First-principles data

K_Al in ordered AlSb0.75As0.25 (#215) (alloy with an ordered atomic arrangement) was studied in HSE06, where its distance from the K atom to its nearest neighbour, As (charge +1) equals 3.06 Å, its displacement of the K atom from the lattice site (charge +1) equals 1.18 Å, its distance from the K atom to its nearest neighbour, As (charge 0) equals 2.97 Å, its displacement of the K atom from the lattice site (charge 0) equals 0.98 Å, its distance from the K atom to its nearest neighbour, As (charge -1) equals 2.94 Å and its displacement of the K atom from the lattice site (charge -1) equals 1.02 Å.